{"compound": "hexagonal ScNi6AsP3", "space_group": "P-6m2", "system": "+2.4% uniaxial strain parallel to [0001]", "method": "PBE", "DOS near EF (about ±0.4 eV) [states/eV per atom]": 0.563, "strain energy Es [meV per atom]": 3.661, "stress along the uniaxial loading direction (positive for tension) [GPa]": 4.115}